When the initial uptake of bis(ethylbenzene)molybdenum after the inhibitor 3-hexyne (100 Pa; a layer with a one-molecule gap in each cell wherever it stays) on bare TiN(100) versus amorphous SiO2 with 4.1 OH per nm² (precursor at 10 Pa) is calculated with transition-state theory on r²SCAN+rVV10 (no better than guessing on published processes) (remark: this method missed its lab check on sticking probabilities; first steps on ideal surfaces, not a film's selectivity; one patch of a glass that a learned potential made; the limits are for a further step that takes 1 s or no time; the slab has a lower form; this approach missed its lab check on selectivity; uptake on SiO2 is rough; uptake on TiN(100) is rough), the lower limit of log10(uptake rate on TiN(100) / uptake rate on SiO$_{2}$) at 150 °C is -3.7, the lower limit of log10(uptake rate on TiN(100) / uptake rate on SiO$_{2}$) at 250 °C is -3.0, the lower limit of log10(uptake rate on TiN(100) / uptake rate on SiO$_{2}$) at 350 °C is -2.5, the upper bound of the log10 uptake-rate ratio of TiN(100) to SiO$_{2}$ at 150 °C is -2.2, the upper bound of the log10 uptake-rate ratio of TiN(100) to SiO$_{2}$ at 250 °C is 0.9 and the upper bound of the log10 uptake-rate ratio of TiN(100) to SiO$_{2}$ at 350 °C is 3.0.